DFT results

NaSnS₂ (112̄0) surface (R3̄m, no. 166), 5.8 Å thick by SevenNet-l3i5 (machine-learned potential) → surface energy 0.3 J/m²
ordered Al₀.₅Ga₀.₅As (110) surface (P4/mmm, no. 123), 5.4 Å thick by PBE → surface energy 0.3 J/m²
TiMoN₂ (112̄0) surface (P6̄m2, no. 187), 5.7 Å thick by PBE (remark: doubtful: it includes the strain energy of another functional's geometry) → surface energy 2.6 J/m²
polar orthorhombic zirconia (010) surface, 5.1 Å thick by SevenNet-l3i5+D3(BJ) (machine-learned potential) → surface energy 1.8 J/m²; vs experimental value: ZrO2 (monoclinic, P21/c): mean surface energy = 2.9 J/m² (surface enthalpy, hydrated surface, averaged over facets, calorimetry on nanoparticles)
vacancy-ordered double perovskite rubidium hexabromostannate (111) surface, 19.1 Å thick by PBEsol (remark: doubtful: it includes the strain energy of another functional's geometry) → surface energy 0.1 J/m²
orthorhombic lead chloride (010) surface, 4.5 Å thick by PBEsol → surface energy 0.1 J/m²
Ge2Sb2Se5 (Cm), (010) surface, 5.6 Å film by LDA → surface energy 0.2 J/m²
LiGaO2 (P41212), (001) surface, 4.8 Å film by PBEsol → surface energy 1.4 J/m²
CoNiGeSi (001) surface (P2₁, no. 4), 13.6 Å thick by PBEsol → surface energy 1.2 J/m²
AgS (010) surface (C2/c, no. 15), 4.2 Å thick by PET-MAD-S 1.6 (machine-learned potential) → surface energy 0.8 J/m²
Mo₃TlTe₃ (0001) surface (P6₃/m, no. 176), 4.6 Å thick by PET-OMat-S (machine-learned potential) → surface energy 0.7 J/m²
AuCuSn₈ (010) surface (C222, no. 21), 11.6 Å thick by r²SCAN (remark: doubtful: it includes the strain energy of another functional's geometry) → surface energy 0.4 J/m²
InI (indium(I) iodide) (Cmcm, no. 63), (100) surface, 7.1 Å thick by PET-OMAD-S (machine-learned potential) → surface energy 0.2 J/m²
Pb₄SnSe₃Te₂ (112̄0) surface (R3m, no. 160), 4.5 Å thick by MACE-MPA-0 (machine-learned potential) → surface energy 0.1 J/m²
D019 WCo3 (P63/mmc), (0001) surface, 4.1 Å film by PBE → surface energy 2.6 J/m²
MgHgZnTe3 (P3m1), (11-20) surface, 9.0 Å film by PBE (remark: doubtful: it includes the strain energy of another functional's geometry) → surface energy 0.2 J/m²